| Compound | System | Method | Bader charge of the Zn atom [e] | Total ligand charge from Bader analysis [e] | Outward shift of the Zn atom [Å] | Bond length from the Zn atom to its nearest bonded surface atom [Å] | Number of bonds still linking the Zn atom to the surface |
|---|---|---|---|---|---|---|---|
| ZnF₂(110) with a single extra ZnF₂ formula unit | added Zn atom (originally bonded to 5 F) carrying 1 TMEDA (TMEDA = tetramethylethylenediamine), 1.65 nm² cell | r2SCAN+rVV10 | 1.35 | 0.32 | 0.96 | 1.87 | 2 |